MS1 run on orthorhombic CsPSSe₂ (space group Immm) finished: hole effective mass mh* harmonically averaged over directions = 1.221 m₀
r2SCAN run on HfTaCS (space group P-6m2) finished: DOS within ~0.2 eV of EF = 0.309 states/eV per atom
r2SCAN run on cubic LiZrRhGe (space group F4̄3m) (remark: doubtful) finished: CBM effective mass = 4.96 m₀
HSE06 run on tetragonal K₂Ca₂SbBi (space group P4mm) (remark: without LO-TO splitting) finished: top zone-centre optical mode = 198 cm^-1
HSE06 run on orthorhombic ordered In₀.₇₅Al₀.₂₅As₀.₅P₀.₅ (space group Fmm2) finished: calculated min. direct gap = 1.412 eV
r²SCAN+rVV10 run on trigonal Zr₆Sn₂O (space group P3̄m1) finished: DOS within ~0.2 eV of EF = 0.766 states/eV per atom
TASK run on ScInO2 (space group P63/mmc) finished: calculated Eg = 0.3 eV
HSE06 run on orthorhombic ZrSiGe₂O₈ (space group Immm), under 5 GPa pressure finished: calculated min. direct gap = 4.553 eV
evGW@r²SCAN run on RbK2Br3 (space group P-3m1), on the lattice of RbK2I3 finished: calculated Eg = 7.6 eV
MS-PBEl run on cubic ordered Sr₃Sn₀.₅Ge₀.₅O (space group Fm3̄m) finished: mean atomic volume = 27 A^3/atom
SevenNet-l3i5 (machine-learned potential) run on monoclinic Cd₄Mg₂Se₃STe₂ (space group C2) finished: softest optical mode frequency at q = 0 (negative if unstable) = 34.45 cm^-1
HSE06 run on rhombohedral ordered MgS₀.₂₅Te₀.₇₅ (space group R3m) finished: CBM effective mass = 0.24 m₀
rVV10 run on monoclinic TiSn₂Se₆ (space group C2/m), at the lattice parameters of ZrSn₂Se₆ (remark: without LO-TO splitting) finished: top zone-centre optical mode = 234 cm^-1
PET-MAD-S 1.6 (machine-learned potential) run on orthorhombic ordered Cd₀.₂Hg₀.₆Zn₀.₂Se (space group Imm2), under 2 GPa pressure finished: softest optical mode frequency at q = 0 (negative if unstable) = 13.13 cm^-1
r2SCAN run on BaAg2HfSe2S2 (space group C2) finished: mean atomic volume = 27 A^3/atom
HSE06 run on tetragonal Zr₂CuAs₄ (space group P4̄m2), +0.75% equibiaxial strain in (001) finished: mean atomic volume = 19 A^3/atom
LDA run on trigonal Zn₃Ga₃Si₂TaO₁₄ (space group P321) finished: calculated Eg = 2.8 eV
HSE06+D3 run on tetragonal CHN (space group I4mm), at 3 GPa finished: calculated min. direct gap = 7.889 eV
optB86b-vdW+SOC run on tetragonal MnCuAl (space group P4/nmm) finished: DOS within ~0.2 eV of EF = 0.657 states/eV per atom
r²SCAN+D3(BJ) run on trigonal Hf₂TaSe₄Te₂ (space group P3m1), -1% axial strain in the [11̄00] direction finished: lattice parameter a = 3.707 Å, c = 19.32 Å, theoretical density = 7.965 g/cm^3, mean nearest-neighbour distance = 2.680 Å, d_min(Hf–first shell) = 2.631 Å, longest Hf–X distance (X = first-shell neighbor) = 2.863 Å
N12-SX run on monoclinic SiO₂ (space group P2₁) finished: calculated Eg = 7.7 eV; vs lab value: SiO2 (amorphous, fused silica): band gap = 9.0 eV (298 K)
optB88-vdW run on orthorhombic ordered Mg₀.₂₅Zn₀.₇₅Te₀.₇₅Se₀.₂₅ (space group Amm2) finished: ΔEf = -0.6 eV per atom
r2SCAN run on monoclinic NiTa₂S₂O₄ (space group Cm) finished: magnetization M = 0.2 Bohr magnetons per atom
PET-MAD-S 1.6 (machine-learned potential) run on tetragonal ordered Ga₀.₅Al₀.₅N (space group P4/mmm), -2% equibiaxial strain in (100) finished: total energy per atom referenced to zero strain = 14.53 meV per atom, mean in-plane stress σ∥ (positive = tensile) = -13.54 GPa